* CpRh(CO)2/purge/Si3H8/purge sequence for thermal RhSi ALD on MnP-structured RhSi(011) with Si termination (cell axes b < a < c), doses: 10 Pa for 2 s then 100 Pa for 10 s, with 5 s purges: a mean-field microkinetic model on optB88-vdW//rev-vdW-DF2 (worse than guessing on published processes) (remark: this model missed its lab check; the model has no sink for the precursor's carbon, so any that stays limits growth; no growth of RhSi, with solid SiC favoured; that may be false, as this functional puts deposition too far uphill) net number of Rh atoms deposited per unit area per cycle at 200 °C 0.00 atoms/nm², net number of Si atoms deposited per unit area per cycle at 200 °C 0.00 atoms/nm²
* amorphous In-Ga oxide (In:Ga = 1:1), In atom (bonded to 5 O; to 6 O without the defect; 2.52 Å from the defect) at an O vacancy (charge +2; the missing O was bonded to 2 In and 1 Ga; nearest metals Ga at 2.5 Å, In at 2.5 Å, In at 2.6 Å, Ga at 2.7 Å and In at 3.4 Å): r²SCAN (remark: such values missed their lab check, which had only other elements; a learned potential made the glass) indium-115 quadrupolar coupling C_Q 234 MHz, asymmetry ηQ of the quadrupole coupling tensor 0.86
* polar orthorhombic (Pca21) ZrO2 with Sn on 18.8% of the cation sites, stress-free, one quasi-random Zr26Sn6O64 cell, uniform polarization reversal with the polar and spacer layers swapping roles: r²SCAN (remark: the same calculation in r2SCAN+rVV10 missed its lab check; real films switch at far lower fields) intrinsic Ec from the steepest slope of the path (forward) 5.9 MV/cm, homogeneous-switching coercive field from the path's steepest slope, backward 6.3 MV/cm
* low-density amorphous structure of InGaZnO4 at 5.53 grams per cubic centimetre, O atom (bonded to 3 In and 1 Zn at 2.03 to 2.21 Å), defect-free, quenched sample 2: r²SCAN (remark: such values missed their lab check; a learned potential made the glass) ¹⁷O QCC (C_Q) 2.55 MHz, asymmetry ηQ of the quadrupole coupling tensor 0.34
* the reaction Ti(CH3)2Cp2* → Ti(CH3)2(Cp)* + (Cp)* on Si-terminated C54-TiSi2(111): RPBE//rev-vdW-DF2 (remark: a much lower path may exist; DFT didn't follow the whole path; the reactant is unbound in this method, so this means little) Ea from the adsorbed reactant 1.54 eV
* polar orthorhombic (Pca21) HfO2 with Si on 3.12% of the cation sites and uncompensated vacancies on 1.56% of the O sites, stress-free, one quasi-random Hf31SiO63 cell: GGA-PBEsol (remark: not checked against measurements) average clamped static dielectric constant 22.7, mean electronic dielectric constant 5.35, εa at fixed strain (static, long axis) 20.0, constant-strain static dielectric constant, b-axis component 25.0, εcc(0) at fixed strain, c being the polar axis 23.1
* the reaction SiF3I* → SiF2I* + F* on Si-terminated NiSi2(111): harmonic transition-state theory on RPBE//rev-vdW-DF2 (remark: the path may rise further; only an estimate, as no saddle converged; the reactant is unbound in this method, so this means little) 200 °C forward rate constant, log10(k/s⁻¹) 3.9, 300 °C forward rate constant, log10(k/s⁻¹) 5.3, 400 °C forward rate constant, log10(k/s⁻¹) 6.3
* non-crystalline In–Ga–Zn oxide with [In]:[Ga]:[Zn] = 1:1:2, O atom (bonded to 2 In and 2 Ga; 2.79 Å from the defect) at an O vacancy (charge 0; the missing O was bonded to 1 Ga and 3 Zn; nearest metals Ga at 1.4 Å, Zn at 1.7 Å, Zn at 2.0 Å, Zn at 2.2 Å and In at 2.9 Å): r²SCAN (remark: such values missed their lab check; a learned potential made the glass) ¹⁷O QCC (C_Q) -1.35 MHz, asymmetry ηQ of the quadrupole coupling tensor 0.42
* c-In2O3, pair made of an In vacancy and a H interstitial, charge -1, spin 1/2, on the In site with 6 O at a mean 2.19 Å, about C1 symmetry, nucleus: O with 3 In at 2.18 to 2.29 Å, with the most spin: PBEsol on HSE06 geometries (remark: this charge is never the stable one) isotropic hyperfine interaction with the oxygen-17 nucleus -24.2 MHz, ¹⁷O dipolar hyperfine coupling T (A∥ = a_iso + 2T) -89.9 MHz, quadrupolar coupling constant χ of oxygen-17 -7.08 MHz, spin density integrated over the atom's Voronoi cell 0.624 electrons
* a-SiO2, surface OH number density = 4.1 per nm², etch step (*O)3SiF + H2O(g) → (*O)2SiF(OH) + *OH (H2O breaking the Si-O back bond), at a site where one Si atom starts bonded to F at 1.59, O at 1.60, O at 1.63, O at 1.63 Å, 1.45 nm² cell: HSE06-D3(BJ)//r²SCAN+rVV10 (remark: r2SCAN+rVV10 missed its lab check on barriers; one patch of a glass that a learned potential made; one site of one small amorphous model; the reference surface relaxed to a lower form; the surface is metastable, as it has a lower form) ΔE‡ relative to the adsorbed state 1.49 eV, transition-state energy relative to the separated reactants 0.79 eV, Eb,rev 1.92 eV
* bare (111) face of copper, reaction imidazole → N2C3H3* + H* (by N-H scission), 0.88 nm² cell, gas at 10 Pa: transition-state theory on optB88-vdW//r²SCAN+rVV10 (remark: r2SCAN+rVV10 missed its lab check on sticking probabilities; with estimated vibrations) log10 of the first-order rate constant for reaction of the adsorbed species, in s⁻¹, at 250 °C 0.5
* Zr(NEtMe)4 adsorbed on Si(110), with one H on each top Si atom, coverage 0.60 per nm², intact: rev-vdW-DF2//r²SCAN+rVV10 (remark: not checked against measurements) E_slab+ads − E_slab − E_ads,free -0.67 eV
* non-crystalline In–Ga–Zn oxide with [In]:[Ga]:[Zn] = 1:2:1, O atom (neighbours Ga at 1.85 Å (which has 4 O), Ga at 1.86 Å (4 O), Ga at 2.01 Å (6 O)), defect-free, quenched sample 3, 1 eV broadening, energy scale calibrated to ZnO's measured peak: r²SCAN with half a core hole (remark: not checked against measurements; a learned potential made the glass) absolute height of the 1st of 2 peaks in the oxygen K-edge absorption spectrum 1.48 Mb, cross section at the 2nd of 2 maxima in the O K-edge NEXAFS 0.76 Mb
* Li7Pb2 (P-3m1), r2SCAN structure: r²SCAN + Boltzmann transport with a constant mean free path (remark: this method missed its lab check; so anisotropic that a polycrystal's value can lie far from the mean) weak-field ordinary Hall coefficient at 295 K with the magnetic field along the a axis 9.64 ×10⁻¹⁰ m³/C, low-field ordinary RH (295 K, H ∥ c) 8.42 ×10⁻¹⁰ m³/C, directionally averaged low-field Hall coefficient R0 at T = 295 K 9.23 ×10⁻¹⁰ m³/C
* a-InZnO (In:Zn = 1:3), Zn atom (neighbours O at 1.94, 1.99, 2.01 and 2.09 Å; H at 2.18 Å; nearest metal Zn at 2.69 Å; 2.18 Å from the defect) at interstitial H (charge 0; as H on metal; nearest metals Zn at 1.9 Å, Zn at 2.2 Å, Zn at 2.7 Å, Zn at 2.7 Å and Zn at 2.9 Å): HSE06 on r²SCAN geometries (remark: a learned potential made the glass; the isotropic part lacks core polarization; this form is never the stable one in HSE06) ⁶⁷Zn isotropic hyperfine parameter A_iso -24.7 MHz, smallest-magnitude principal value of the ⁶⁷Zn hyperfine tensor -22.6 MHz, ⁶⁷Zn hyperfine principal value (intermediate in magnitude) -24.6 MHz, largest-magnitude principal value of the ⁶⁷Zn hyperfine tensor -27.0 MHz
* clean m-HfO2(-111), C atom (bonded to 3 H and In; C-In 2.18 Å) of intact adsorbed InMe3, coverage 0.76 per nm²: r²SCAN+rVV10 min. C-H bond distance 1.09 angstrom, maximum C–H bond length 1.10 angstrom, height above the topmost non-hydrogen atom of the adsorbate-free surface 1.8 angstrom
* disordered RuO2 layer on Ru(0001), with 3.8 OH per nm² (a model of ruthenium's native oxide), reaction O-H* + TiCl4 → O-TiCl3* + HCl, 1.57 nm² cell: r²SCAN+rVV10 (remark: not checked against measurements; a structure isn't fully relaxed; one patch of a glass that a learned potential made; other bonds change too) adsorbed-product state energy with respect to the isolated reactants -1.11 eV, reaction energy from the separated reactants to the separated products -0.79 eV
* a 4-atom Au cluster on bare TiN(111), ending in Ti, unreacted with the surface: GGA-PBEsol (remark: the same calculation in r2SCAN+rVV10 missed its lab check; the slab's magnetism may be an artefact) energy of the heaped or upright form less the flat-lying form 1.51 eV
* reactant complex of the gas-phase ligand exchange Ir(Me-amd)(CO)2 + BH3 → IrH(CO)2 + BH2N(C(CH3)(NCH3))(CH3), singlet; Me-amd: N,N'-dimethylacetamidinate: ωB97X-D3(BJ) B-N internuclear distance for the bond formed in going from reactants to products 1.65 angstrom, B-N MBO (bond formed on reaction) 0.69
* gaseous AlHBr2, name: dibromohydridoaluminium: ωB97M-V//ωB97X-D3(BJ) energy of the relaxed cation relative to the cation at the neutral geometry -0.65 eV
* Ta-for-Al substitution at the Σ5 (310)[001] symmetric tilt grain boundary in NiAl of CsCl type, substituting on the most compressed Al site, one solute atom per 0.78 nm²: r²SCAN (remark: not checked against measurements) solute segregation energy, referenced to a substitutional site in bulk NiAl (negative values favour segregation) -0.24 eV
* amorphous SiOCN with 11% H (modelled as Si40O40N18C10H14), one He atom, at one cell's bottleneck, in a ring of 9 Si, 1 C, 3 N and 5 O atoms, centred 2.14 Å from the nearest atom of the undisturbed glass, closest contact He to H 2.19 Å: transition-state theory on r²SCAN+rVV10 (remark: not checked against measurements; the glass is a bond-switching model; uncertain by an order of magnitude or more; a real film may be far more permeable) log₁₀[P/(mol m⁻¹ s⁻¹ Pa⁻¹)] (that cell, dilute gas, 25 °C) -18.2, log₁₀[P/(mol m⁻¹ s⁻¹ Pa⁻¹)] (that cell, dilute gas, 200 °C) -16.2, log₁₀[P/(mol m⁻¹ s⁻¹ Pa⁻¹)] (that cell, dilute gas, 400 °C) -15.2
* non-crystalline In–Ga–Zn oxide with [In]:[Ga]:[Zn] = 2:1:1, O atom (bonded to 4 In; 3.65 Å from the defect) at interstitial H (charge +1; as a hydroxyl; nearest metals Zn at 2.5 Å, In at 2.7 Å, In at 2.8 Å, In at 3.2 Å and In at 3.2 Å): LAK on r²SCAN geometries (remark: such values missed their lab check; a learned potential made the glass) ¹⁷O QCC (C_Q) 3.09 MHz
* Au (Fm-3m), freestanding [100]-oriented nanowire, 1.56 nm in diameter,, 45 atoms per repeat: r²SCAN mean relative bond-length change Δd/d0 on relaxing the ideal bulk-truncated structure -0.6 %, maximum transverse internuclear separation d_max in the wire 14.4 angstrom